Q: What does HSE give for monoclinic Cd8S6TeSe (space group Pm)?
A: The theoretical E_g is 1.0 eV.